According to PET-OMat-S (machine-learned potential), Al$_{2}$PBi (I-42d) has an elastic constant C$_{44}$ of 42.41 GPa, a Poisson's ratio (Hill) of 0.258, a polycrystalline longitudinal sound velocity of 4.604 km/s, an aggregate shear-wave velocity V$_{S}$ of 2.630 km/s and a Debye temperature from elastic wave velocities of 293.1 K.

At the SevenNet-0 (machine-learned potential) level, RhLi$_{2}$O$_{2}$F (P-3m1) shows an elastic constant C$_{44}$ of 17.77 GPa, a Poisson's ratio (Hill) of 0.388, a polycrystalline longitudinal sound velocity of 5.141 km/s, an aggregate shear-wave velocity V$_{S}$ of 2.199 km/s and a Debye temperature from elastic wave velocities of 347.3 K.

According to DFT (PBEsol), Be$_{4}$Se$_{3}$O (P-43m) has an elastic constant C$_{44}$ of 82.46 GPa, a Poisson's ratio (Hill) of 0.224, a polycrystalline longitudinal sound velocity of 6.560 km/s, an aggregate shear-wave velocity V$_{S}$ of 3.912 km/s and a Debye temperature from elastic wave velocities of 536.4 K.

At the MACE-MPA-0 (machine-learned potential) level, Zn$_{6}$CdSe$_{7}$ (R3m) shows an elastic constant C$_{44}$ of 19.22 GPa, a Poisson's ratio (Hill) of 0.313, a polycrystalline longitudinal sound velocity of 4.068 km/s, an aggregate shear-wave velocity V$_{S}$ of 2.121 km/s and a Debye temperature from elastic wave velocities of 243.0 K.

At the MACE-MPA-0 (machine-learned potential) level, NbVW (P3m1) shows an elastic constant C$_{44}$ of 95.93 GPa, a Poisson's ratio (Hill) of 0.370, a polycrystalline longitudinal sound velocity of 5.352 km/s, an aggregate shear-wave velocity V$_{S}$ of 2.432 km/s and a Debye temperature from elastic wave velocities of 324.4 K.

According to PET-OMAD-S (machine-learned potential), MnTa$_{3}$ (P4/mmm) has an elastic constant C$_{44}$ of 45.89 GPa, a Poisson's ratio (Hill) of 0.378, a polycrystalline longitudinal sound velocity of 4.170 km/s, an aggregate shear-wave velocity V$_{S}$ of 1.844 km/s and a Debye temperature from elastic wave velocities of 246.9 K.

According to PET-OMAD-S (machine-learned potential), AlB2-type ScB2 (P6/mmm) has an elastic constant C$_{44}$ of 169.7 GPa, a Poisson's ratio (Hill) of 0.120, a polycrystalline longitudinal sound velocity of 10.58 km/s, an aggregate shear-wave velocity V$_{S}$ of 6.951 km/s and a Debye temperature from elastic wave velocities of 1058 K. Experiment gives ScB2 (P6/mmm) a Debye temperature of 1020 K (AlB2 type).

At the PET-OMat-S (machine-learned potential) level, HfNbAsP (P63mc) shows an elastic constant C$_{44}$ of 123.8 GPa, a Poisson's ratio (Hill) of 0.277, a polycrystalline longitudinal sound velocity of 5.375 km/s, an aggregate shear-wave velocity V$_{S}$ of 2.986 km/s and a Debye temperature from elastic wave velocities of 376.9 K.

At the PET-OMAD-S (machine-learned potential) level, Nb3W2 (R-3m) shows an elastic constant C$_{44}$ of 63.31 GPa, a Poisson's ratio (Hill) of 0.366, a polycrystalline longitudinal sound velocity of 4.631 km/s, an aggregate shear-wave velocity V$_{S}$ of 2.131 km/s and a Debye temperature from elastic wave velocities of 279.3 K.

At the DFT (PBEsol) level, PtYLiSi (F-43m) shows an elastic constant C$_{44}$ of 38.92 GPa, a Poisson's ratio (Hill) of 0.351, a polycrystalline longitudinal sound velocity of 4.539 km/s, an aggregate shear-wave velocity V$_{S}$ of 2.174 km/s and a Debye temperature from elastic wave velocities of 287.2 K.

According to PET-OMat-S (machine-learned potential), Sn$_{2}$Ge$_{3}$Se$_{2}$Te$_{3}$ (R3m) has an elastic constant C$_{44}$ of 17.98 GPa, a Poisson's ratio (Hill) of 0.270, a polycrystalline longitudinal sound velocity of 2.999 km/s, an aggregate shear-wave velocity V$_{S}$ of 1.683 km/s and a Debye temperature from elastic wave velocities of 182.8 K.

According to DFT (PBEsol), CoGeSi (F-43m) has an elastic constant C$_{44}$ of 60.52 GPa, an orientationally averaged unscreened plasma frequency of 6.175 eV, a direction-averaged ρλ of 8.724 10⁻¹⁶ Ω m², a Poisson's ratio (Hill) of 0.350, a polycrystalline longitudinal sound velocity of 5.863 km/s and an aggregate shear-wave velocity V$_{S}$ of 2.816 km/s.

According to r2SCAN meta-GGA, AuCuY$_{2}$ (Fm-3m) has an elastic constant C$_{44}$ of 36.02 GPa, a Poisson's ratio (Hill) of 0.321, a polycrystalline longitudinal sound velocity of 4.008 km/s, an aggregate shear-wave velocity V$_{S}$ of 2.058 km/s and a Debye temperature from elastic wave velocities of 244.9 K.

At the DFT (PBEsol) level, Sc$_{2}$CuAsS$_{2}$ (I-4m2) shows an elastic constant C$_{44}$ of -2.95 GPa.

According to MACE-MPA-0+D3(BJ) (machine-learned potential), CoBaAsO$_{6}$ (P312) has an elastic constant C$_{44}$ of 29.13 GPa, a Poisson's ratio (Hill) of 0.330, a polycrystalline longitudinal sound velocity of 5.152 km/s, an aggregate shear-wave velocity V$_{S}$ of 2.592 km/s and a Debye temperature from elastic wave velocities of 363.3 K.

At the PET-OMAD-S (machine-learned potential) level, chalcopyrite copper indium disulfide (I-42d) shows an elastic constant C$_{44}$ of 34.73 GPa, a Poisson's ratio (Hill) of 0.360, a polycrystalline longitudinal sound velocity of 4.594 km/s, an aggregate shear-wave velocity V$_{S}$ of 2.147 km/s and a Debye temperature from elastic wave velocities of 261.9 K. In the lab, it shows a Debye temperature of 273 K (chalcopyrite, low-temperature limit, T to 0 K).